{"formula": "amorphous InGaZnO4 of low density (4.75 g/cm³)", "case": "O atom (bonded to 2 Ga and 1 Zn at 1.83 to 1.99 Å) (the higher in coupling of 2 such), defect-free, quenched sample 1", "xc": "r2SCAN with semicore states", "remark": "such values missed their lab check; a learned potential made the glass", "quadrupole coupling C_Q of ¹⁷O [MHz]": 4.86}